Computed values

SrNi2Cd (R-3m) was studied in r²SCAN, where its wavenumber of the lowest-lying optical phonon at the Brillouin zone centre (negative if imaginary) equals 63.29 cm^-1.

Within r²SCAN, rhombohedral K2CdGeCl6 (R3) is found to have a conduction-band effective mass of 0.42 mₑ.

Within HSE06, rhombohedral CdAl4P4Te (R3m) (uniaxially strained by +2% along [11-20], zero transverse strain) is found to have a calculated minimum vertical band gap of 1.505 eV.

rhombohedral Sr2CuAl intermetallic (R3m) (lattice parameters set to Sr2PtAl values) was studied in PET-OMat-S (machine-learned potential), where its wavenumber of the lowest-lying optical phonon at the Brillouin zone centre (negative if imaginary) equals 61.33 cm^-1.